LaPt$_{2}$Au$_{10}$ intermetallic (Fmmm, orthorhombic) / r2SCAN / N(E$_{F}$) 0.35 per eV per atom
La$_{2}$CoNi intermetallic (Amm2, orthorhombic) / r2SCAN / N(E$_{F}$) 0.66 per eV per atom
V$_{4}$InC$_{2}$P (P$\bar{6}$m2, hexagonal) / r2SCAN / N(E$_{F}$) 0.56 per eV per atom
LaAuBi intermetallic (C2/m, monoclinic) / r²SCAN+rVV10 / N(E$_{F}$) 0.33 per eV per atom
YRh$_{2}$In intermetallic (Fm$\bar{3}$m, cubic) / r2SCAN / N(E$_{F}$) 0.25 per eV per atom
ZrPd$_{2}$Al$_{5}$ intermetallic (I4/mmm, tetragonal) / r2SCAN / N(E$_{F}$) 0.18 per eV per atom
Sc2Pd2Zn (Immm) / r2SCAN / N(E$_{F}$) 0.63 per eV per atom
BaZn$_{2}$Ga$_{2}$ intermetallic (I4/mmm, tetragonal) / r2SCAN / N(E$_{F}$) 0.42 per eV per atom
Pt$_{8}$In$_{2}$P (platinum indium phosphide) (P4/mmm, tetragonal) / r2SCAN / N(E$_{F}$) 0.45 per eV per atom
La$_{2}$MgNi$_{2}$Al$_{3}$ intermetallic (Cm, monoclinic) / r2SCAN / N(E$_{F}$) 0.77 per eV per atom
Sc$_{2}$Rh$_{5}$Sn intermetallic (Pbam, orthorhombic) / r2SCAN / N(E$_{F}$) 0.70 per eV per atom
La$_{2}$Pd$_{6}$Ge (lanthanum palladium germanide) (R$\bar{3}$m, rhombohedral) / r2SCAN / N(E$_{F}$) 0.40 per eV per atom
Ca$_{2}$NiCoN$_{2}$ (calcium nickel cobalt nitride) (P4$_{2}$/mnm, tetragonal) / r2SCAN / N(E$_{F}$) 0.23 per eV per atom
Sc$_{12}$Cu$_{5}$In intermetallic (Immm, orthorhombic) / r2SCAN / N(E$_{F}$) 0.71 per eV per atom
Hf$_{4}$Nb$_{2}$Sn$_{3}$C$_{3}$ (hafnium niobium tin carbide) (C2/c, monoclinic) / r2SCAN / N(E$_{F}$) 0.37 per eV per atom
Mg-Ir-Bi compound Mg6IrBi2 (Immm, #71) / r²SCAN+rVV10 / N(E$_{F}$) 0.30 per eV per atom